Formula	Theory	Remark	Reaction energy without zero-point or thermal corrections [eV]	ΔG at 200 °C with each gas at 1 bar [eV]	ΔG at 300 °C with each gas at 1 bar [eV]	ΔG at 400 °C with each gas at 1 bar [eV]
reaction TiF4(g) + 2 Si2H6(g) → TiSi2(s) + 2 SiF2(g) + 6 H2(g), per TiF4 consumed	rev-vdW-DF2	this method missed its lab check, putting depositions too far uphill	1.21	-1.75	-2.30	-2.86